DFT results

crystal	space group	case	measured	functional	remark	me* [m_0]
ZnCd2S2Se	P3m1, trigonal	(0001) biaxial strain, ε = +2.25%	-	DFT-PBEsol	-	0.10
perovskite TaKO3	-	-3% uniaxial strain parallel to [111]	unstrained TaKO3 (perovskite, Pm-3m): electron mass 0.8 m_e (density-of-states, Seebeck coefficient)	rVV10	doubtful: the result may have an error that comes from the set-up or the analysis	0.41
nitratine (NaNO3)	R-3c	at 4 GPa	-	DFT (LDA)	-	2.62
HfSn3S8	-	sheet	-	rSCAN	-	0.34
PbPS3	P2_1/c, monoclinic	-	-	mBJ	-	0.67
InScYN3	P3m1, trigonal	-	-	DFT-PBE	-	0.47
MgGeNP	P3m1, trigonal	-	-	PBE+SOC	-	0.30
Al3AsSb2	P3m1, trigonal	-	-	PBEsol+D3(BJ)	-	0.12
Au2H2PCl	Pm, monoclinic	-	-	PBE+D3(BJ)	-	0.24
ordered In0.5GaAl0.5O3	R3, rhombohedral	-	-	DFT-PBE	-	0.25
ordered SrZr0.5Ti0.5O3	Fm-3m, cubic	-	-	DFT-PBE	-	0.60
ordered In1.5Al0.5BN3	Cm, monoclinic	P = 5 GPa	-	DFT-PBEsol	-	0.23
6H-SiC	-	(0001) biaxial strain, ε = +0.8%	unstrained SiC (6H, P63mc): electron mass 0.61 m_e	DFT-PBEsol	-	0.50
YAlO3	Imma	-	-	DFT (LDA)	-	0.77
BiCuO2	Immm, orthorhombic	(010) biaxial strain, ε = -0.75%	-	LAK	-	0.42
TiLa2PbO6	R-3, rhombohedral	-	-	DFT-r2SCAN	doubtful	2.55
α-Rh2O3	-	(10-10) biaxial strain, ε = +0.5%	-	revTPSS	doubtful	2.59
BiSb3Te6	-	nanosheet, in-plane εxx = εyy = +1.5%	-	PBEsol+D3(BJ)	-	0.09
SnZnO3	R-3, rhombohedral	lattice parameters set to ZnGeO3 values	-	DFT (LDA)	-	0.24
SnCdO3	R32, rhombohedral	ε = +2.25% along [1-100], all other strain components zero	-	DFT-PBEsol	-	0.14
AlCuCl4	Cmmm, orthorhombic	-	-	DFT (LDA)	-	0.40
SiO2	P1, triclinic	(001) biaxial strain, ε = -3.6%	SiO2 (amorphous): electron mass 0.5 m_e (film, tunnelling effective mass, thermally grown thin oxide, Fowler-Nordheim tunnelling)	DFT-PBEsol	-	0.57
WCd2ZnN4	Pc, monoclinic	(001) biaxial strain, ε = -1.5%	-	DFT-r2SCAN	-	0.78
PbTe	-	nanosheet	-	GLLB-SC	-	0.14
MgSiO3	R32, rhombohedral	-	-	DFT-PBE	-	0.38
ordered AlSe0.5S0.5	P3m1, trigonal	-	-	r²SCAN+D3(BJ)	-	0.53
NaCuH2O2	C2	-	-	DFT-PBE	-	1.07
Zr2La2O7 pyrochlore	-	ε = -2.4% along [001], all other strain components zero	-	SCAN	-	1.03
VSeTe	-	nanosheet, uniaxial Δa/a0 = +1%, with a the shortest lattice vector	-	DFT-PBEsol	doubtful: the gap is so narrow that the bands may be inverted	0.47
2H-WSe2	-	(0001) biaxial strain, ε = +1.5%	-	DFT (LDA)	-	0.50
Pb2HfZrO6	R3m	-0.5% uniaxial strain along [11-20]	-	DFT-PBEsol	doubtful	0.34
Bi3SbTe6	R3m, rhombohedral	(001) biaxial strain, ε = -1%	-	PBE+D3(BJ)	doubtful: the gap is so narrow that the bands may be inverted	0.09